Compound & System & Method & Remark & Arrhenius activation energy of molecular desorption (250 °C) [eV] & Log10 of the rate constant of molecular desorption in s⁻¹ (150 °C) & Log10 of the rate constant of molecular desorption in s⁻¹ (250 °C) & Log10 of the rate constant of molecular desorption in s⁻¹ (350 °C) \\
\hline
amorphous HfO$_{2}$ surface bearing 6.7 OH groups per nm² & HfCl4 adsorbed on a full inhibitor layer of benzotriazole (bound by benzotriazole + OH* → C6H4N3* + H2O; 4.2 per nm²), less one molecule per cell,, slab cell with a surface area of 1.19 nm² & transition-state theory on rev-vdW-DF2//r2SCAN+rVV10 & not checked against measurements; it binds more strongly between the inhibitors; one patch of a glass that a learned potential made; rates may be too high at low temperature; with estimated vibrations & 0.85 & 8.7 & 10.6 & 11.9 \\